Simulation summary

Q: What does DFT-PBEsol give for a copper dopant on a zinc site (site 1 of 3) in Mg₂Zn₅O₇ (Imm2, orthorhombic) (1 out of 10) (remark: doubtful)?
A: The calculated widest band gap in the vicinity of the Fermi level is 0.314 eV.

Q: What does DFT-PBEsol give for Ag substituting for Au in AuGeAs2 (I-42d) (1 in 8)?
A: The mean density of states in a window of roughly ±0.4 eV centred on EF is 0.413 states/eV per atom.

Task: estimate the DFT-PBEsol result for a zinc dopant on a gallium site (site 1 of 4) in Mg₂Ga₉Al (P4/mmm, tetragonal) (1 out of 18).
Answer: mean density of states in a window of roughly ±0.4 eV centred on EF 0.366 states/eV per atom

Q: What does r2SCAN+SOC give for an aluminum dopant on a germanium site (site 5 of 5) in Sn₃Ge₅Si₄ (Cm, monoclinic) (1 out of 15)?
A: The calculated energy gap between occupied and unoccupied states is 0.000 eV.

Q: What does HSE06+D3 give for a nanosheet of Sn₂S₃Se (C2/m, monoclinic) (2 monolayers)?
A: The average nearest-neighbor distance ⟨dNN⟩ is 2.579 Å, the separation of the outermost nuclei along the surface normal is 9.513 Å and the avg. interlayer spacing is 6.246 Å.

Q: What does DFT-PBEsol give for an iridium dopant on a cobalt site in TaCoGe (F-43m, cubic) (1 out of 8)?
A: The energy of substitution is 0.20 eV.

Task: estimate the DFT-PBEsol result for neutral antisite gallium on the yttrium sublattice (next to 3 Ga and 4 Pt) in Y₄PtGa₃ (P1, triclinic) (calculated in a cell of 32 atoms).
Answer: mean density of states in a window of roughly ±0.4 eV centred on EF 0.770 states/eV per atom

Q: What does DFT-r2SCAN give for neutral antisite bismuth on the bromine sublattice in a sheet of BiSeBr (calculated in a cell of 36 atoms) (remark: doubtful)?
A: The conduction band minimum below the vacuum level is 5.00 eV.

Q: What does DFT (LDA) give for a neutral native germanium interstitial in Sn₃GeO₈ (Cm, monoclinic) (36-atom cell, chemical potentials of the pure elements) (remark: doubtful: it includes the strain energy of another functional's geometry)?
A: The ΔEf is 0.42 eV.

Q: What does OFR2 give for a (010)-oriented surface of TaNbW₆ (Imm2, orthorhombic) (film thickness 11.2 Å)?
A: The mean density of states in a window of roughly ±0.2 eV centred on EF is 0.599 states/eV per atom.

Task: estimate the DFT-HSE06 result for In₄GaPSb₄ (Cm, monoclinic).
Answer: calculated smallest direct gap 0.364 eV

Task: estimate the DFT (LDA) result for a neutral nitrogen vacancy (site 3 of 6) in Sc₂GaAl₃N₆ (P3m1, trigonal) (calculated in a cell of 48 atoms).
Answer: calculated widest band gap in the vicinity of the Fermi level 0.567 eV and calculated energy gap between occupied and unoccupied states 0.000 eV